Mo3Al4 in I4/mmm
functional: DFT-PBEsol
lowest optical phonon at the zone centre (negative if imaginary): 113.6 cm⁻¹

cubic Laves phase ZrCo2, +1.5% biaxial strain parallel to (001), zero out-of-plane strain
functional: HSE12
density of states within about 0.2 eV of the Fermi level: 0.605 states/eV per atom
energy relative to the unstrained cell: 7.672 meV/atom
mean in-plane stress, positive in tension: 5.930 GPa

Zr3MoCN3 in P4/mmm
functional: DFT-PBEsol
remark: without LO-TO splitting
highest zone-center phonon: 577 cm⁻¹

H-type La2Si2O7 in P-1, +1.5% uniaxial strain along [010]
functional: DD-RSH-CAM
calculated band gap: 8.55 eV

Mn6SiGeC2 in I-42m, +3% equibiaxial strain in (001)
functional: DFT-r2SCAN
volume: 12.0 Å³ per atom

K2MnGeF6 in R-3, +2% biaxial strain in the (0001) plane, other dimensions held
functional: PET-OMat-S (machine-learned potential)
energy relative to the unstrained cell: 5.045 meV/atom
mean in-plane stress, positive in tension: 2.358 GPa

C4H7BrINS2 in Cc, uniaxially strained by -4.5% along [100], zero transverse strain
functional: r2SCAN+D3(BJ)
hole mass (harmonic mean over directions): 1.901 m_e

SnZn4Se5 in I4/mmm, 5 GPa
functional: DFT-PBEsol
density of states within about 0.2 eV of the Fermi level: 0.204 states/eV per atom